Calculated properties

Within r2SCAN meta-GGA, YAlF6 (Fm-3m) (+3% biaxial strain in the (001) plane, other dimensions held) is found to have a lowest optical phonon at the zone centre (negative if imaginary) of 70.33 cm⁻¹, a mean electronic relative permittivity of 1.871, a long-wavelength refractive index (mean over directions) of 1.368 and a birefringence (extraordinary less ordinary index) of -0.003.
Within r²SCAN+rVV10, GeCO2Cl (C2/m) is found to have a formation energy of -1.1 eV/atom.
Within GGA-PBEsol, KLiMgTe2 (Cm, #8) is found to have a static dielectric constant of 8.
Within HSE03, KMnF2Cl2 (P4/mmm) is found to have a volume of 20 Å³/atom.
Within rMS-RPBEl, PdPtSn2 (Pmn21, #31) is found to have a formation energy of -0.6 eV/atom.
Cu2MnSiSe4 (I-42m, #121) ((001)-plane biaxial strain: +1.6%) was studied in M06-SX, where its magnetic moment equals 0.6 μB/atom.
B2 CoAl ((111)-plane biaxial strain: +2%) was studied in AM05, where its lowest optical phonon at the zone centre (negative if imaginary) equals 313.9 cm⁻¹.
Experimentally, unstrained SiO2 (amorphous, fused silica) has a band gap of 9.0 eV (298 K). coesite (SiO2) (C2/c) (-1.2% biaxial strain in the (100) plane) was studied in r2SCAN meta-GGA, where its calculated band gap equals 6.6 eV.
Within HSE06 hybrid DFT, BaCaS2 (R-3m) (-0.8% biaxial strain in the (0001) plane) is found to have a calculated band gap of 3.1 eV.
Within B1WC, BeCdGe2As4 (I-4, #82) is found to have a calculated band gap of 1.1 eV.
ordered Hf0.5Ti0.5Mo (Fm-3m, #225) was studied in r2SCAN meta-GGA (remark: doubtful), where its electron-phonon coupling constant λ equals 1.842 and its electrons' mean free path at 300 K equals 1.560 nm.
Within LAK, zinc-blende MgSe is found to have a volume of 27 Å³/atom.
Within mBEEF, TaZnAl2 (I-4m2) is found to have a volume of 15 Å³/atom.
K2TiO3 (Imm2) was studied in TM, where its hole mass (harmonic mean over directions) equals 2.530 m_e.
Within GGA-PBEsol, CaPtSn2Si (I4mm, #107) is found to have a volume of 22 Å³/atom.
Ni2Sn3 (P-3m1, #164) was studied in PBEsol+DMFT, where its largest lasting moment of a d shell in the paramagnet equals 0.060 μB, its largest instantaneous moment of a d shell equals 0.947 μB and its mass enhancement of the quasiparticles equals 1.173.
Within AM05, Ir10CoNi (I4/mmm) is found to have a magnetic moment of 0.2 μB/atom.
LaPtAs (I41md, #109) was studied in OFR2, where its calculated band gap equals 0.0 eV.
Within PBEsol+DMFT, TaVIn (Imma, #74) is found to have a largest lasting moment of a d shell in the paramagnet of 0.326 μB, a largest instantaneous moment of a d shell of 1.951 μB and a mass enhancement of the quasiparticles of 1.224.
Ag3In2 (P-3m1, #164) was studied in MS1, where its density of states within about 0.2 eV of the Fermi level equals 0.257 states/eV per atom.
Within GGA-PBEsol, Rb2MgZnSTe2 (Cm) is found to have a formation energy of -1.0 eV/atom.
Ga8PAs3Sb4 (R3m, #160) was studied in HISS+SOC (remark: doubtful: so small a gap may close between the k-points), where its calculated band gap equals 0.0 eV.
Within TASK, Ga2AlP2N (Cm, #8) is found to have a calculated smallest direct gap of 1.419 eV.
Within HSEsol, Ca2OS (R-3m, #166) is found to have a calculated smallest direct gap of 4.032 eV and a hole mass (harmonic mean over directions) of 0.584 m_e.